[r²SCAN on HSE06 geometries] germanium, Sb_Ge-V_Ge associate, at the measured lattice, charge -1, spin 1, about C3v symmetry, nucleus: Sb with 3 Ge at 2.66 Å, part of the defect, 3.36 Å from the atom with the most spin (remark: the ground state is unsure; probably depends on the cell's size; the isotropic part lacks core polarization; in a test radical the isotropic part was over 25% off the all-electron value): isotropic ¹²¹Sb hyperfine coupling constant = 15.1 MHz, axial hyperfine parameter b of ¹²¹Sb (A∥ = A_iso + 2b) = 0.17 MHz
[DD-PBE0 on HSE06 geometries] hafnon (hafnium(IV) silicate), Sb_Hf center, charge 0, spin 1/2, about D2d symmetry, nucleus: Sb with 8 O at 2.15 to 2.32 Å, part of the defect and with the most spin (remark: this charge is never the stable one; the isotropic part lacks core polarization): isotropic ¹²¹Sb hyperfine coupling constant = 21534 MHz, axial hyperfine parameter b of ¹²¹Sb (A∥ = A_iso + 2b) = 6.36 MHz
[r²SCAN on HSE06 geometries] HfZrO4 in Pc, Sb on Hf's site, polar orthorhombic phase, Hf and Zr in alternate (001) planes, charge 0, spin 1/2, about C1 symmetry, nucleus: Sb with 6 O at 2.02 to 2.33 Å, part of the defect and with the most spin (remark: this charge is never the stable one; the isotropic part lacks core polarization; in a test radical the isotropic part was over 25% off the all-electron value): isotropic ¹²¹Sb hyperfine coupling constant = 15942 MHz, axial hyperfine parameter b of ¹²¹Sb (A∥ = A_iso + 2b) = 83.0 MHz